C2N2TaVZr2 [Pm, monoclinic] by PBEsol → volume 11.2 Å³/atom
intermetallic Fe3Co2(0001) surface [R-3m, rhombohedral], 12.3-Å-thick slab by PBE → WF 4.38 eV
InSb-I, neutral H at an interstitial site (H(i)), cell size N_atoms = 32 by PBE → theoretical E_LUMO − E_HOMO 0.000 eV
ordered SnS1.5Se0.5(110) surface [Imm2, orthorhombic], 15.7-Å-thick slab by HSE06@PBE → theoretical direct band gap 1.349 eV
NbPt2 [Immm], (010) surface, 7.9 Å film by PBE → WF 4.37 eV
rutile O2Sn(100) surface, 9.5-Å-thick slab by HSE06@PBE → theoretical direct band gap 3.152 eV; vs experiment: bulk O2Sn (P42/mnm): band gap = 3.5 eV (approximate)
scandium indium oxide ScInO3 [R3c, rhombohedral] by PBEsol → compression modulus 175 GPa
ordered Hf0.5Zr0.5N [P-6m2, hexagonal] by r2SCAN → a-axis lattice constant 3.160 Å, lattice constant c 5.454 Å, calculated density 10.48 g/cm^3, average nearest-neighbour interatomic distance 2.269 Å, minimum distance between any two atoms 2.261 Å
scandium aluminum oxide ScAl3O6 [P-3m1, trigonal], (10-10) facet, 10.9-Å-thick slab by PBE → surface energy per unit area 1.10 J m-2
B2 RuTi(110) surface [Pm-3m, cubic], 10.9-Å-thick slab by PBE → average nearest-neighbour interatomic distance 2.612 Å, slab thickness d between the centres of the outermost atoms 8.721 Å, minimum distance between any two atoms 2.532 Å
ordered In0.25Ga0.75P [R3m, rhombohedral], neutral Ga antisite on the P site (Ga(P)) (site 3 of 4), cell size N_atoms = 32 by RPBE+D3 → net spin magnetization integrated over the cell 0.083 μB, maximum local spin moment 0.010 μB
AgCr2CuS8Ti2 [Imm2, orthorhombic] by BLYP → net spin moment 0.42 μB/atom
FeSi-type CoSi, Ga-for-Si substitution (Ga(Si)), 1 of 16 replaced by PBE → a-axis lattice constant 4.443 Å, ⟨d⟩ from the doped site to its 13 NNs 2.582 Å, change in average atomic volume 0.952 %
Cd5SeTe4 [Cm] by PBEsol → volume 32.6 Å³/atom
ordered Ta0.5Nb0.5SSe [C2/m, monoclinic] by PBE+D3(BJ) → volume 20.4 Å³/atom
GeSi3O8 [P2/m], neutral Si vacancy (site 2 of 2), 48-atom cell, from the pure elements by MACE-MPA-0 (machine-learned potential) → energy of formation 13.16 eV
GaAl4AsP4 [I-4] by GFN1-xTB (tight binding) → vt (polycrystal) 3.549 km/s, elastic Debye temperature θD 422.5 K
tetragonal Si2W [I4/mmm, tetragonal], neutral C at an interstitial site (C(i)), cell size N_atoms = 27 by LDA → DOS within ~0.4 eV of EF 0.161 states/eV per atom
AuAg3 [P63/mmc], (0001) surface, 4.7 Å film by PBEsol (remark: doubtful) → DOS within ~0.2 eV of EF 0.260 states/eV per atom
ordered Ba0.5Sr0.5FI [R-3m, rhombohedral], Cs-for-Ba substitution (Cs(Ba)), 1 of 4 replaced by PBEsol → a-axis lattice constant 4.198 Å, lattice constant c 37.11 Å, ⟨d⟩ from the doped site to its 6 NNs 3.507 Å, change in average atomic volume -0.366 %
Bi3O4ScSe2 [Amm2, orthorhombic] by PBE (remark: doubtful: the cell and its end members may not have kept one structure) → formation energy referenced to the I4/mmm phases of Bi2O2Se and Sc2O2Se 25.94 meV per atom
intermetallic SrAg2Au3 [Cmmm, orthorhombic] by PBEsol (remark: doubtful: it includes the strain energy of another functional's geometry) → formation energy referenced to the P6/mmm phases of SrAg5 and SrAu5 -41.94 meV per atom
ordered In0.5Ga0.5Se [P3m1, trigonal], two-dimensional structure, 3 ML by HSE06@PBE → theoretical bandgap energy 1.42 eV
lead iodide PbI2 [P42/mnm, tetragonal], (001) facet, 4.7-Å-thick slab by PBE → electron affinity 3.58 eV